First-principles data

BiAl2Sb (space group I-42d), Fe-on-Al substitution
functional: r2SCAN+rVV10 with HSE06 band edges
zero-phonon transition energy for electron capture by the q = 0 defect: 0.68 eV
lattice reorganization energy λ (e⁻ capture, initial q = 0): 0.07 eV
PL peak position for radiative electron capture by the 0 charge state: 0.61 eV
300 K emission peak width (FWHM) for capture of a CBM electron by the 0 charge state: 0.14 eV

Rb2TbYO4 (space group P-3m1), O vacancy, site 2d at 1/3 2/3 0.59
functional: r2SCAN with HSE06 band edges
remark: further charges may be stable
zero-phonon transition energy for electron capture by the q = +2 defect: 2.80 eV
lattice reorganization energy λ (e⁻ capture, initial q = +2): 0.78 eV
average phonon energy for electron capture in charge state +2: 49 meV
lower-bound estimate of the Huang–Rhys parameter S for electron trapping in charge state +2: 16.2
configuration-coordinate crossing-point barrier for electron capture by the +2 charge state: 1.30 eV
PL peak position for radiative electron capture by the +2 charge state: 2.02 eV